With PBE, we obtain for a (010)-oriented VW₂Ge₂Si₄ surface (space group Fmmm, orthorhombic) (4.0 Å thick) a mean distance to the nearest neighbour of 2.522 Å, a distance between the film's outermost nuclei of 2.726 Å and a shortest distance between two atoms of 2.412 Å.
Calculations on a (112̄0)-oriented InAlN₂ surface (space group P3m1, trigonal) (8.3 Å thick) with PBE yield a mean distance to the nearest neighbour of 1.933 Å, a distance between the film's outermost nuclei of 7.064 Å and a shortest distance between two atoms of 1.823 Å.
With PBE, we obtain for a film, in (0001) orientation, of SiO₂ (silicon(IV) oxide) (thickness ≈ 9 Å, Se substituted for the outermost O) a mean distance to the nearest neighbour of 1.687 Å, a height between the outermost atoms of 10.35 Å and a distance from a replaced site to the nearest atom of the rest of the film of 2.081 Å.
With LDA, we obtain for a (110)-oriented OsCoSb₄ surface (space group P2/m, monoclinic) (11.3 Å thick) a mean distance to the nearest neighbour of 2.482 Å, a distance between the film's outermost nuclei of 9.442 Å and a shortest distance between two atoms of 2.426 Å.
With PBEsol, we obtain for a (110)-oriented rock-salt magnesium monosulfide surface (space group Fm3̄m, cubic) (7.3 Å thick) a mean distance to the nearest neighbour of 2.453 Å, a distance between the film's outermost nuclei of 5.691 Å and a shortest distance between two atoms of 2.430 Å.
With PBEsol, we obtain for the (11-20) surface of Al5As4Sb (space group R3m) (4.1 Å film) a mean distance to the nearest neighbour of 2.427 Å, a distance between the film's outermost nuclei of 3.031 Å and a shortest distance between two atoms of 2.399 Å.
With rev-vdW-DF2, we obtain for an atomically thin sheet of CoI₂ (cobalt diiodide) (space group P3̄m1, trigonal) (number of layers: 2) a mean distance to the nearest neighbour of 2.649 Å, a height between the outermost atoms of 9.197 Å and a mean spacing of the layers of 6.287 Å.
With PBE+D3(BJ), we obtain for an atomically thin sheet of HfSSe (space group P2/m, monoclinic) (number of layers: 3) a mean distance to the nearest neighbour of 2.581 Å, a height between the outermost atoms of 15.19 Å and a mean spacing of the layers of 5.969 Å.
With PBEsol, we obtain for a (100)-oriented LiCuBr₂ surface (space group Pmn2₁, orthorhombic) (6.0 Å thick) a mean distance to the nearest neighbour of 2.403 Å, a distance between the film's outermost nuclei of 4.517 Å and a shortest distance between two atoms of 2.343 Å.
With PBEsol, we obtain for the (0001) surface of Ce2O3 (space group P-3m1) (5.9 Å film) a mean distance to the nearest neighbour of 2.356 Å, a distance between the film's outermost nuclei of 4.224 Å and a shortest distance between two atoms of 2.292 Å.
With PBEsol, we obtain for a (0001)-oriented ilmenite-type calcium metastannate surface (15.2 Å thick) a mean distance to the nearest neighbour of 2.103 Å, a distance between the film's outermost nuclei of 13.70 Å and a shortest distance between two atoms of 2.048 Å.
With PBE, we obtain for a (001)-oriented FeSi-type cobalt monosilicide surface (4.4 Å thick) a mean distance to the nearest neighbour of 2.297 Å, a distance between the film's outermost nuclei of 2.868 Å and a shortest distance between two atoms of 2.283 Å.
With PBE+D3(BJ), we obtain for an atomically thin sheet of Mo₂S₃Se (space group P2/m, monoclinic) (number of layers: 2) a mean distance to the nearest neighbour of 2.419 Å, a height between the outermost atoms of 9.424 Å and a mean spacing of the layers of 6.235 Å.
Calculations on a (112̄0)-oriented InAl₂P₂As surface (space group P3m1, trigonal) (8.0 Å thick) with PBEsol yield a mean distance to the nearest neighbour of 2.386 Å, a distance between the film's outermost nuclei of 6.745 Å and a shortest distance between two atoms of 2.318 Å.
Calculations on a (112̄0)-oriented Zr₂AlC MAX phase surface (space group P6₃/mmc, hexagonal) (6.5 Å thick) with LDA yield a mean distance to the nearest neighbour of 2.270 Å, a distance between the film's outermost nuclei of 4.838 Å and a shortest distance between two atoms of 2.122 Å.
With PBE, we obtain for the (010) surface of W2GeSi3 (space group Amm2) (4.6 Å film) a mean distance to the nearest neighbour of 2.571 Å, a distance between the film's outermost nuclei of 3.215 Å and a shortest distance between two atoms of 2.535 Å.
With r2SCAN, we obtain for a (001)-oriented scheelite-type strontium tungsten oxide surface (8.9 Å thick) a mean distance to the nearest neighbour of 1.920 Å, a distance between the film's outermost nuclei of 7.822 Å and a shortest distance between two atoms of 1.774 Å.
Calculations on a (101) film of Hf2Si (about 10 Å thick, with Al for the outermost Si) with LDA yield a mean distance to the nearest neighbour of 2.689 Å, a height between the outermost atoms of 8.569 Å and a distance from a replaced site to the nearest atom of the rest of the film of 2.737 Å.
With LDA, we obtain for a (100) film of IrPtSi2 (about 7 Å thick (on the ordered crystal's own axes), with Ni for the outermost Ir) a mean distance to the nearest neighbour of 2.290 Å, a height between the outermost atoms of 5.038 Å and a distance from a replaced site to the nearest atom of the rest of the film of 2.211 Å.
Calculations on a sheet of VOCl (space group Pmmn) (2 layers) with rev-vdW-DF2 yield a mean distance to the nearest neighbour of 2.083 Å, a height between the outermost atoms of 13.03 Å and a mean spacing of the layers of 7.856 Å.
With PBE, we obtain for the (11-20) surface of NiAs-type CrSb (space group P63/mmc) (8.0 Å film) a mean distance to the nearest neighbour of 2.694 Å, a distance between the film's outermost nuclei of 6.273 Å and a shortest distance between two atoms of 2.680 Å.
With PBEsol, we obtain for a (112̄0)-oriented In₂CS surface (space group R3m, rhombohedral) (5.7 Å thick) a mean distance to the nearest neighbour of 2.235 Å, a distance between the film's outermost nuclei of 4.130 Å and a shortest distance between two atoms of 2.108 Å.
Calculations on the (100) surface of ZrOSe (space group P4/nmm) (5.5 Å film) with r2SCAN yield a mean distance to the nearest neighbour of 2.321 Å, a distance between the film's outermost nuclei of 4.904 Å and a shortest distance between two atoms of 2.027 Å.
With PBEsol, we obtain for a (110)-oriented VAu₄ surface (space group I4/m, tetragonal) (9.0 Å thick) a mean distance to the nearest neighbour of 2.761 Å, a distance between the film's outermost nuclei of 7.976 Å and a shortest distance between two atoms of 2.714 Å.
Calculations on a (0001)-oriented Mo₃Sn surface (space group P6₃/mmc, hexagonal) (9.3 Å thick) with PBEsol yield a mean distance to the nearest neighbour of 2.663 Å, a distance between the film's outermost nuclei of 7.613 Å and a shortest distance between two atoms of 2.533 Å.
Calculations on a (112̄0)-oriented CGeSi₆ surface (space group P3m1, trigonal) (9.2 Å thick) with PBE yield a mean distance to the nearest neighbour of 2.178 Å, a distance between the film's outermost nuclei of 8.342 Å and a shortest distance between two atoms of 1.797 Å.
Calculations on the (100) surface of MgTe3 (space group P-421m) (3.9 Å film) with PBEsol yield a mean distance to the nearest neighbour of 2.761 Å, a distance between the film's outermost nuclei of 2.780 Å and a shortest distance between two atoms of 2.670 Å.
With PBE+D3(BJ), we obtain for a sheet of BiSbSe2Te (space group C2/m) (2 layers) a mean distance to the nearest neighbour of 2.882 Å, a height between the outermost atoms of 16.91 Å and a mean spacing of the layers of 9.653 Å.
Calculations on a (010)-oriented Ni₃Sn₃Bi surface (space group Cm, monoclinic) (4.1 Å thick) with r2SCAN yield a mean distance to the nearest neighbour of 2.531 Å, a distance between the film's outermost nuclei of 3.448 Å and a shortest distance between two atoms of 2.504 Å.
Calculations on a (010)-oriented surface of HfSiO₄ (hafnium(IV) silicate) (space group Cmmm, orthorhombic) (9.7 Å thick) with LDA yield a mean distance to the nearest neighbour of 1.840 Å, a distance between the film's outermost nuclei of 8.810 Å and a shortest distance between two atoms of 1.720 Å.
With r2SCAN, we obtain for a (101̄0)-oriented In₅GaN₆ surface (space group P31m, trigonal) (15.6 Å thick) a mean distance to the nearest neighbour of 2.055 Å, a distance between the film's outermost nuclei of 14.20 Å and a shortest distance between two atoms of 1.929 Å.
With PBE, we obtain for the (100) surface of Cd5Se3Te2 (space group Imm2) (4.5 Å film) a mean distance to the nearest neighbour of 2.638 Å, a distance between the film's outermost nuclei of 3.020 Å and a shortest distance between two atoms of 2.594 Å.